r2SCAN+U+rVV10 predicts that Ni(AsF6)2 [P-1] has a ΔEf of -2.29 eV per atom.
r²SCAN gives Cr2PdPt6 [C2/m] a DOS at EF with SOC of 1.11 per eV per atom.
r²SCAN gives La8In2Al [C2/m] a DOS at EF of 0.95 per eV per atom.
r2SCAN+rVV10 predicts that C8H24As6BiN2RbS12 [R-3] has an in-plane electron effective mass m*ab of 0.49 m_e and an electron effective mass me* along the c direction of 4.3 m_e.
r2SCAN+rVV10 predicts that Lu6MoSb2 [P-62m] has an occupation n_5d per Lu atom of 2.1, a centroid of the occupied Lu 5d PDOS (EF = 0) of -1.87 eV, an occupation n_4f per Lu atom of 14, a centroid of the occupied Lu 4f PDOS (EF = 0) of -4.95 eV, an occupation n_4d per Mo atom of 5.5 and a centroid of the occupied Mo 4d PDOS (EF = 0) of -1.42 eV.
r²SCAN predicts that NiPdZnGa [P4mm] has a volume per atom of 13.0 Å^3/atom.
r²SCAN predicts that Y2MnRu3 [P63/mmc] has a DOS at EF of 0.77 per eV per atom.
r²SCAN predicts that La2ZnSi3 [P-6m2] has a resistivity–mean free path product along the worst axis of 81.9 ×10⁻¹⁶ Ω m².
r²SCAN gives ScHf3Ni4 [Pm] an ε2 at 3 eV excluding the intraband (Drude) term of 13 and an ε2 at 5 eV excluding the intraband (Drude) term of 9.6.
r²SCAN predicts that CrIr8 [I4/mmm] has an avg. Bader vol. (Cr) of 8.6 Å3 and an avg. Bader vol. (Ir) of 14.7 Å3.
r2SCAN+rVV10 gives Y8Sb3AsTe4 [R-3m] an unscreened intraband plasma energy of 3.91 eV, a lowest of the three principal unscreened plasma energies of 3.60 eV, a lowest-energy plasmon of 1.40 eV, an energy width of the transparent range above the plasmon of 0.00 eV, a solar energy absorption of an opaque layer of 60 % and a visible transmittance T_vis at a film thickness of 10 nm of 54 %.
r²SCAN predicts that Pt3In2Sb [Cmcm] has a real part of the dielectric constant at a wavelength of 633 nm of -6.6 and an imaginary part of the dielectric constant at a wavelength of 633 nm of 12.
r2SCAN with spin–orbit coupling predicts that BaAlH4I [C2/m] has a valence-band spin splitting of 0.00 meV, a valence-band spin-splitting coefficient α of 0.00 eV Å, a conduction-band spin splitting Δc of 0.00 meV and a spin-splitting strength α in the conduction band of 0.00 eV Å.
r²SCAN gives Dy2Cu(SO4)2(TeO3)2 [P-1] a bulk-to-shear modulus ratio of 1.64, a longitudinal elastic wave velocity (vl) of 4.44 km/s, a vt of 2.57 km/s, a Debye sound velocity vD of 2.86 km/s, a ΘD of 359 K and a κph,min of 0.95 W/m·K.
r2SCAN+U predicts that cobalt orthovanadate [Cmc21] has an electron effective mass of 4.80 m_e.
r2SCAN+U predicts that CaMoO3 [P-1] has a me* along [1−10] of 0.67 m_e and an electron effective mass me* along the c direction of 17 m_e.